First-principles data

Q: What does r2SCAN+rVV10 give for InVO₂F₄ [P2/c]?
A: The total magnetic moment per atom is 0.00 μB per atom.

Task: estimate the r²SCAN result for Zr₄Ir₄As₄H [Pm] (spin-restricted).
Answer: atomic volume 15.6 Å3/atom

Q: What does r2SCAN+U give for the NiMnAl₂O₆(101̄4) surface [R3] (remark: may be polar)?
A: The surface formation energy is 1.75 J/m2.

Q: What does DD-r2SCANH give for SiC [Pnnm]?
A: The difference between the lowest direct and fundamental band gaps (E_dir − E_g) in DD-r2SCANH is 0.54 eV.

Q: What does r2SCAN (on a learned potential's structures, which DFT didn't relax again where its forces were small, with any size correction from that potential's own relaxations) give for Bi₂O₂Se [I4/mmm] (remark: here with no correction for the supercell's size)?
A: The 3D O vacancy migration barrier is 3.02 eV.

Task: estimate the r2SCAN, without spin-orbit coupling, at 300 K result for CaMg7Ni2O10 [C2/m].
Answer: conduction-band density of states effective mass 4.36 m_e and valence-band DOS effective mass 24.26 m_e

Q: What does HSE give for ScGaO₃ [C2/m]?
A: The calculated direct band gap is 5.31 eV.

Q: What does r²SCAN give for the LaCo₃Pt₂(213̄0) surface [P6/mmm]?
A: The work function φ is 3.41 eV.

Task: estimate the r2SCAN+rVV10 result for CdZnPBr [Pna2₁].
Answer: atomic volume 26.1 Å3/atom

Task: estimate the r2SCAN+rVV10 result for Al₇Sb₃Te₇ [R3].
Answer: atomic volume 32.8 Å3/atom

Task: estimate the DD-r2SCANH with spin-orbit coupling result for ZnTeO₃ [Pnma].
Answer: difference between the lowest direct and fundamental band gaps (E_dir − E_g) in DD-r2SCANH 0.15 eV

Q: What does HSE give for beta-NaFeO2-type ZnGeN₂?
A: The total magnetic moment per atom is 0.00 μB per atom.